{"compound": "bare Ir(111) following hydrogen adsorption, 23.6 × 10¹⁴ cm⁻² H added", "system": "simulation cell with a 0.76 nm² cross-section parallel to the surface", "method": "r2SCAN+rVV10", "remark": "from a provisional projection", "mean ICOHP for H-Ir pairs where the added H binds to 1 Ir [eV]": -3.62, "⟨ICOBI⟩(H–Ir), added H, CN_Ir = 1": 0.60}